With RPBE ΔSCF on r2SCAN+rVV10 geometries, we obtain for a surface Ru atom (bonded to H, 6 Al and 4 Ru, and to C and Pt of the adsorbate; 0.2 Å above the adsorbate-free surface's top heavy atom) beside reacted Pt(MeCp)Me3 (split into C8H12Pt (on Al and Ru), CH3 (on Al and Ru) and H (on Ru)) on clean (110)-oriented RuAl surface (adsorption density 1.00 nm⁻²) (remark: its lab check passed, but had no case like this; other products may be lower) a Ru 3d5/2 binding energy shift relative to the substrate peak of 0.57 eV.
With HSE06 ΔSCF on r2SCAN+rVV10 geometries, we obtain for a Ru atom (in H2O4Ru; bonded to 4 O, and to 3 Si of the surface) of reacted RuO4 (split into Ru (on Si), 2 × OH (with H from the slab, on Si) and 2 × O (on Si)) on H-terminated Si(111) (one H per top-layer Si atom) (adsorption density 0.87 nm⁻²) (remark: not checked against measurements; other products may be lower; less sure, as electrons probably drifted into a level that the hole pulls down; less sure for a transition metal in a compound) a XPS chemical shift of Ru 3d5/2 vs. Ru bonded to 4 O in RuO4(g) of -13.04 eV.
Calculations on a Ru atom (bonded to 7 C, and to Mo of the surface) of intact adsorbed tricarbonyl(2,3-dimethylbutadiene)ruthenium on bare Mo(110) surface (adsorption density 0.89 nm⁻²) with RPBE ΔSCF on r2SCAN+rVV10 geometries (remark: not checked against measurements; at best metastable, as a reacted form is lower; less sure for a transition metal in a compound) yield a core-level Ru 3d5/2 binding-energy shift (relative to Ru bonded to 7 C in gaseous Ru(dmbd)(CO)3, after adding the adsorbate-free surface's work function) of -2.11 eV.
With r2SCAN ΔSCF on r2SCAN+rVV10 geometries, we obtain for a Ru atom (in a molecule with no bond to the surface; bonded to 10 C) of intact adsorbed (benzene)(1,3-cyclohexadiene)ruthenium on α-cristobalite SiO2(101) slab with single (Q3) silanols at a coverage of 4.9 nm⁻² (adsorption density 0.61 nm⁻²) (remark: not checked against measurements; less sure for a transition metal in a compound) a core-level Ru 3d5/2 binding-energy shift (relative to Ru bonded to 10 C in gaseous Ru(C6H6)(chd)) of 0.17 eV, an initial-state part of the Ru 3d5/2 shift (relative to Ru bonded to 10 C in gaseous Ru(C6H6)(chd)) of 0.75 eV and a final-state (screening) part of the Ru 3d5/2 shift (relative to Ru bonded to 10 C in gaseous Ru(C6H6)(chd)) of -0.58 eV.
Calculations on a Ru atom (in C8H10O2Ru; bonded to 6 C, and to Ta of the surface) of the adsorbed product of the step Ru(dmbd)(CO)3 → Ru(dmbd)(CO)2* + CO* (dmbd = 2,3-dimethylbutadiene) on bare Ta(110) surface (adsorption density 0.81 nm⁻²) with PBEsol ΔSCF on r2SCAN+rVV10 geometries (remark: not checked against measurements; the product may have lower forms; less sure for a transition metal in a compound) yield a core-level Ru 3d5/2 binding-energy shift (relative to Ru bonded to 7 C in gaseous Ru(dmbd)(CO)3, after adding the adsorbate-free surface's work function) of -2.16 eV.
Calculations on a Ru atom (in C7H5O2Ru; bonded to 7 C, and to 2 Ru of the surface) of reacted RuCpEt(CO)2 (split into C7H5O2Ru (on Ru) and C2H5 (on Ru)) on 0.25 ML O(hcp)/Ru(0001)-(2×2) (adsorption density 0.99 nm⁻²) with RPBE ΔSCF on r2SCAN+rVV10 geometries (remark: not checked against measurements; other products may be lower; less sure for a transition metal in a compound) yield a core-level Ru 3d5/2 binding-energy shift (relative to Ru bonded to 8 C in gaseous RuCpEt(CO)2, after adding the adsorbate-free surface's work function) of -1.70 eV.
With PBEsol ΔSCF on r2SCAN+rVV10 geometries, we obtain for a surface Ru atom (bonded to 6 O; 1.1 Å below the surface's top heavy atom; one of 6 alike) of clean (110)-oriented RuO2 surface a Ru 3d5/2 binding energy shift relative to the substrate peak of 0.24 eV.